Computed values

[r²SCAN+rVV10] α-cristobalite SiO2(101) with 4.9 single silanols per nm², reaction O-AlMeCl* + H → O-AlMe* + HCl (ligand's removal by a hydrogen atom; following O-H* + AlMe2Cl → O-AlMeCl* + CH4; the grafted Al is bonded to one O and one OH of the surface), 1.63 nm² cell (remark: not checked against measurements; no other adsorption site was searched): ΔE_ads of the pre-reaction complex (negative when bound) = -0.09 eV
[r²SCAN+rVV10] 2×1-reconstructed Si(100) with each dimer atom terminated by one H, reaction Si-H* + SbCl3 → Si-SbCl2* + HCl (ligand exchange on a hydrogen-ended surface), 1.18 nm² cell (remark: not checked against measurements): adsorption energy of the reactant before it reacts (negative values mean binding) = -0.41 eV, energy of reaction between isolated reactants and isolated products = 0.09 eV, ΔE_rxn from the separated reactants to the adsorbed products, prior to desorption = -0.01 eV, desorption energy of the gaseous product = 0.10 eV
[RPBE//r²SCAN+rVV10] clean germanium (001) surface with a 2×1 reconstruction, reaction SnCl2(g) → SnCl2* (addition to dangling bonds; the Sn atom bridges the two sites) at neighbouring atoms of two dimers in one row (bare Ge and bare Ge), 2.56 nm² cell (remark: not checked against measurements; one of the step's bonds has already formed): adsorption energy of the reactant before it reacts (negative values mean binding) = -1.04 eV
[HSE06-D3(BJ)//r²SCAN+rVV10] a-Si₃N₄ with 4.3 NH₂/nm² and 4.3 NH/nm², etch step (*N)2(*NH)Si(NH2) + HF(g) → (*N)2(*NH)SiF + NH3(g) (HF replacing NH2, with a neighbouring group of the surface as the proton's relay), at the Si that starts bonded to N at 1.71, N at 1.71, N at 1.81 and N at 1.85 Å, whose 1.71 Å bond breaks, 1.16 nm² cell (remark: not checked against measurements; a proton is already shared or passed in the adsorbed state; one patch of a glass that a learned potential made; one site of one small amorphous model; the surface is metastable, as it has a lower form): ΔE_ads prior to reaction (< 0 when bound) = -0.86 eV